diffusion of the N self-interstitial along the (11-22) twin boundary in WC-type TaN / r2SCAN meta-GGA (remark: not checked against measurements) / migration energy along [1-100]: 1.81 eV / migration energy along [11-2-3]: 0.38 eV / lowest activation energy for migration along the boundary minus that in the bulk: -2.32 eV / migration barrier in the easiest direction minus the bulk's, plus the segregation energy: -7.61 eV
one Nb atom on free-standing monolayer 1H-MoS2 with two neighbouring empty S columns / RPBE on r2SCAN+rVV10 geometries (remark: the same calculation in r2SCAN+rVV10 missed its lab check) / transition-state energy relative to the isolated atom, for passage through the sheet: -3.35 eV / saddle-point energy for permeation through the sheet, relative to an adatom on the pristine sheet: -1.19 eV
bare Rh(111), C atom (in C4H4S; bonded to H, C and S, and to Rh of the surface) of reacted thiophene (rearranged), coverage 1.01 per nm² / RPBE ΔSCF on r2SCAN+rVV10 geometries (remark: its lab check passed, but had no case like this; other products may be lower) / C 1s XPS peak position on a Fermi-referenced binding-energy scale calibrated with one measured line: 284.13 eV
gas-phase dissociative ionization e⁻ + Ge(O)Me → GeMe + O⁺ + 2 e⁻ / PBE0-D3(BJ)//ωB97X-D3(BJ) (remark: not checked against measurements) / thermochemical onset at 0 K: 18.39 eV
C at the coincidence interface of Ir(111) with N-terminated WC-type TaN(0001), one solute atom per 1.02 nm², matched at 16:13 surface cells, rotated by 13.9°, TaN strained by 2.7% and 2.7% / r2SCAN meta-GGA (remark: not checked against measurements; an idealized interface, with no sites tried inside the TaN; the fracture surfaces are metastable) / EFS^seg, bulk Ir interstitial site to Ir fracture surface (negative if bound): -2.45 eV
gas-phase dissociation BMeBr → BBr + CH3 / ωB97M-V//ωB97X-D3(BJ) (remark: not checked against measurements) / energy required to break the bond at T = 0 K: 2.80 eV
gas-phase reaction Al(CH2CHCH2)Cl2 → Al(CH2CHCH)Cl + HCl / rev-vdW-DF2//PBE0-D3(BJ) (remark: not checked against measurements) / heat of reaction, ΔH, at 298 K: 231.0 kJ mol⁻¹
reactant complex of the gas-phase ligand exchange Ir(acac)(cod) + BH3 → IrH(cod) + BH2OC(CH3)(CHC(CH3)(O)), singlet; acac: acetylacetonate, cod: 1,5-cyclooctadiene / PW6B95-D3(BJ)//ωB97X-D3(BJ) (remark: not checked against measurements) / ΔH(298 K) relative to separated reactants: -56.2 kJ mol⁻¹
(0001) surface of β-Si3N4 with 6.0 OH and 6.0 NH groups per square nanometre, reaction O-H* + Ru(acac)3 → O-Ru(acac)2* + Hacac (Ru(acac)3 = tris(acetylacetonato)ruthenium), 1.50 nm² supercell / rev-vdW-DF2//r2SCAN+rVV10 (remark: r2SCAN+rVV10 missed its lab check on barriers; the saddle covers only part of the step; the slab has a lower form) / transition-state energy relative to the separated reactants: 0.31 eV
aqueous-phase conversion of [HfCl2(OH)2(H2O)2] to [HfCl3(OH)(H2O)2] with uptake of Cl⁻ and H⁺ and release of H2O / DLPNO-CCSD(T)/CBS//B3LYP-D4 plus ωB97M-V/SMD solvation with no outer waters and a literature proton hydration energy (remark: not checked against measurements, and ωB97M-V/SMD's mean absolute error on binding constants is 8.1 log units) / log Keq at 25 °C: 7.1
gas-phase reaction Si(CH3)3(N(C(CH3)(NCH(CH3)2))(CH(CH3)2)) → Si(CH3)3(NHCH(CH3)2) + CH3CH(CH3)NCCH2 / optB88-vdW//PBE0-D3(BJ) (remark: not checked against measurements) / heat of reaction, ΔH, at 298 K: 111.2 kJ mol⁻¹
reaction Ni(acac)2* → Ni(CH3C(O)CC(CH3)O)(acac)* + H* on Al/Ni-terminated NiAl(110) precovered with 7.3 CH3 per nm², 1.64 nm² cell, acac: acetylacetonate / harmonic transition-state theory on RPBE//rev-vdW-DF2 (remark: may be too fast, as any rise to the separated fragments isn't counted; the reactant is unbound in this method, so this means little) / log10(kf/s⁻¹) at 200 °C: -27.2 / log10(kf/s⁻¹) at 300 °C: -20.5 / log10(kf/s⁻¹) at 400 °C: -15.8
initially bare Ge(100), with buckled dimers (p(2×2)), after adsorbing 9.4 O per nm², 1.28 nm² cell / HSE06//r2SCAN+rVV10 (remark: a rebuilt layer, which a real surface needn't reach; r2SCAN+rVV10 missed its lab check on level shifts) / vacuum-referenced valence-band maximum (VBM) of the slab: -5.87 eV / E_LUMO − E_vac of the slab: -4.40 eV
Ca-doped SrZrO3 perovskite (2 Ca replacing Sr per 8 f.u.), single quasirandom supercell with P21/m symmetry at zero stress / DD-PBE0 on r2SCAN+rVV10 geometries (remark: not checked against measurements) / computed electronic band gap: 5.85 eV
pristine Cu(111), one impact of a neutral 5 eV H atom, θi = 0° from the normal, aim point 0.1 Å off the topmost Cu, impact parameter b = 0.10 Å (top Cu) and 1.36 Å (Cu, 2.1 Å deep), T_slab = 0 K, depth = 0 at the topmost host atom, positive downward / r2SCAN molecular dynamics (remark: the total energy wasn't well conserved; one trajectory, not a mean; leaves out the loss to the electrons, which may be larger) / potential energy gain after 0.3 fs: -0.06 eV / potential energy gain after 2.2 fs: -1.06 eV / potential energy gain after 4 fs: -2.10 eV / potential energy gain after 6.2 fs: 4.73 eV / potential energy gain after 6.5 fs: 4.68 eV / potential energy gain after 8.5 fs: -2.12 eV
HfZrO4 in Pc, S on O's site, an ordered alloy, in its lowest form at each charge / DD-r2SCAN (remark: the supercell may bias an open shell's anisotropy; not checked against measurements) / lowest of the three principal elastic dipole components, charge -1, Fermi level pinned to the VBM (positive = lattice dilation): 6.8 eV / middle of the three eigenvalues of the elastic dipole P, charge state q = -1, Fermi level pinned at the VBM, P > 0 for expansion: 17.8 eV / P1 in the -1 charge state for EF = Ev (elastic dipole principal values ordered P1 ≥ P2 ≥ P3, positive for dilatation of the crystal): 27.3 eV
wurtzite aluminum nitride, Mn substitutional on Al (Mn(Al)), most stable configuration of each charge state / r2SCAN meta-GGA (remark: not checked against measurements) / P_min (q = 0), lowest principal value of the elastic dipole tensor Pij (P > 0 for expansion): -0.5 eV / intermediate eigenvalue of the elastic dipole tensor in charge state 0 (positive for lattice expansion): 5.9 eV / maximum eigenvalue of the elastic dipole tensor Pij for q = 0 (positive = expansive): 5.9 eV
InGaZnO4 in P2/m, interstitial O, with its cations ordered, net spin 1 μB at charge +1 and 0 μB at charge 0 / DD-r2SCAN (remark: such values missed their lab check) / effective phonon energy at charge +1, +1/0 configuration coordinate: 31 meV / energy released on relaxing charge state 0 from the equilibrium geometry of charge state +1 to its own: 1.58 eV / Huang-Rhys parameter for charge state 0, from the relaxed geometry of charge state +1: 43 / effective phonon energy at charge 0, +1/0 configuration coordinate: 34 meV / 0 K emission peak width (FWHM) for capture of a CBM electron by the +1 charge state: 0.59 eV
gaseous CH2OH, name: hydroxymethyl radical / PBE0-D3(BJ)//ωB97X-D3(BJ) (remark: this method's mean absolute error is over its lab check's limit; the ion is at best metastable) / EA_ad: -0.41 eV
low quartz (silica), Ga substitutional on Si (Ga(Si)), most stable configuration of each charge state / DD-r2SCAN (remark: the supercell may bias an open shell's anisotropy; not checked against measurements) / rate of change of formation energy with (001) in-plane biaxial tensile strain at charge 0: -48 meV/% / minimum ∂E_form/∂ε over orientations, uniaxial tension along [100] with lateral relaxation, charge state 0: -32 meV/% / rate of change of the formation energy with uniaxial-stress tensile strain along [100], q = 0, highest value over orientations: 1 meV/%
WN/o-HfO2/WN stack in short circuit ((001)-oriented Pca2_1 film, N-terminated (0001) electrodes), 8 cation layers thick, NiAs-type WN strained to match the film, abrupt interfaces, single domain, polarization referenced to cubic fluorite / RPBE on r2SCAN+rVV10 geometries (remark: the same calculation in r2SCAN+rVV10 missed its lab check; the electrode is strained by up to 6.7%; an electrode reconstructed; includes any change in the interface's bonding) / change in electron Schottky barrier height on polarization reversal (P away from minus toward the electrode): -2.41 eV
intermediate in the aqueous cleavage of the Si-O bond of Si(CH3)2(OH)-OH (a cluster model of a low-k organosilicate) by F⁻, 3 further explicit waters, etchant at 1 mol/L, associative path; at this point: adduct / ωB97M-V/SMD//B3LYP-D4 / Wiberg bond index of the Si–O bond to the leaving group: 0.67 / IAO charge on the central Si atom: 1.71 e / net atomic charge of the leaving O from IAO population analysis: -0.89 e / WBI of the newly formed Si–F bond: 0.42
a shorted capacitor of wurtzite Ga0.67Sc0.33N (0001) between Ti(0001) electrodes, 8 cation planes thick, ordered alloy with zigzag chains of the rarer cation, hcp Ti strained to fit the film, single domain, at the interface that the polarization points away from / r2SCAN+rVV10 (remark: not checked against measurements; an electrode reconstructed; an interface reacted) / interface distance d from the film's terminal cations to the electrode's first atomic layer: 2.46 angstrom / electrode rumpling (first atomic layer): 1.19 angstrom / Bader charge per unit area of the electrode half nearer the interface: 20.18 e/nm² / average net charge on the film's outermost nitrogen atoms from Bader analysis: -1.86 e / largest outward offset of the film's N from its terminal cation layer: 3.83 angstrom
Al in Fm-3m, randomly placed interstitial B atoms, 5.8 per 100 lattice sites / r2SCAN on PBEsol geometries / approximate Al share of the projected DOS at the Fermi level: 90 % / approximate B share of the projected DOS at the Fermi level: 10 %
a-HfO2 with an OH site density of 6.7 sites/nm², reaction O-H* + Hf(MeCp)2Me(OMe) → O-Hf(MeCp)2(OMe)* + CH4 (Hf(MeCp)2Me(OMe) = methoxo(methyl)bis(methylcyclopentadienyl)hafnium) at a full inhibitor layer of bis(dimethylamino)dimethylsilane (bound by SiMe2(NMe2)2 + H* → SiC4H12N* + C2H7N; 1.7 per nm²), less one molecule per cell,, 1.19 nm² supercell / HSE06-D3(BJ)//r2SCAN+rVV10 (remark: not checked against measurements; a spectator ligand has slipped on or left its metal; one patch of a glass that a learned potential made) / transition-state energy relative to the separated reactants: 0.07 eV / activation barrier relative to the adsorbed state: 1.73 eV / ETS(inhibited) − ETS(uninhibited), each at its best site: 0.73 eV / reaction energy before product desorption, relative to the separated reactants: -2.28 eV / reaction energy from the separated reactants to the separated products: -2.03 eV
interstitial C at the tetragonal MoSi2(110)/Si-terminated 3C-SiC(111) coincidence interface, area per solute 0.71 nm², supercell with 4:9 surface cells, rotation angle 0.1°, in-plane strains in SiC of -2% and -2.3% / RPBE (remark: the same calculation in r2SCAN missed its lab check; an idealized interface, with no sites tried inside the SiC; includes a transfer of charge that parted faces wouldn't have) / Rice-Wang change in work of separation per solute atom, solute on the SiC fracture surface (negative if embrittling): 0.06 eV
hexafluoroacetylacetone (enol) adsorbed on fluorinated α-Al2O3(0001), with 15.3 bridging F per nm², molecular adsorbate, areal density 0.73 nm⁻² / r2SCAN+rVV10 / closest nonbonded contact between adsorbate F and surface Al: 3.42 angstrom
MoH(ad) + H(ad) → Mo(ad) + H2(ad) on Mo(321) / harmonic transition-state theory on r2SCAN+rVV10//rev-vdW-DF2 (remark: the same calculation in rev-vdW-DF2 missed its lab check on barriers; probably too high; no saddle, and the path may rise further) / log10(kf/s⁻¹) at 200 °C, per site at unit coverages: 0.5 / log10(kf/s⁻¹) at 300 °C, per site at unit coverages: 3.0 / log10(kf/s⁻¹) at 400 °C, per site at unit coverages: 4.7 / log10 of the site-normalized backward rate constant in s⁻¹ at unit coverages, 300 °C: 12.8
4H-silicon carbide, Cl substitutional on C (Cl(C)), hexagonal C site, spin moment 0 μB in charge state +1 and 1 μB in charge state 0 / DD-r2SCAN + one-dimensional multiphonon theory with HSE06 coupling (remark: the spin is unsure; a lower electronic state was found; from an extrapolated curve; near or past the s-wave limit, so it only shows fast capture; such values missed their lab check badly, and real capture can be far faster) / direct multiphonon-emission cross section for conduction-band electron capture at 300 K, q = +1: 1.3e-13 cm²
dissociative electron attachment to gas-phase V(NH2)3 forming NH2⁻ and V(NH2)2 / CCSD(T)//ωB97X-D3(BJ) (remark: not checked against measurements) / thermochemical onset at 0 K: 2.85 eV
vapor-phase conversion of SiH2I2 and CH3 into SiHI2 and CH4 by an abstraction mechanism / ωB97M-V//ωB97X-D3(BJ) / Eckart tunnelling factor κ at 100 °C for the highest TS: 1.5 / Eckart tunnelling factor κ at 200 °C for the highest TS: 1.3 / Eckart tunnelling factor κ at 300 °C for the highest TS: 1.2 / Eckart tunnelling factor κ at 400 °C for the highest TS: 1.1
gaseous MoCp, name: (cyclopentadienyl)molybdenum / ωB97M-V//ωB97X-D3(BJ) / energy of the relaxed cation relative to the cation at the neutral geometry: -0.44 eV / energy of the relaxed anion relative to the anion at the neutral geometry: -0.14 eV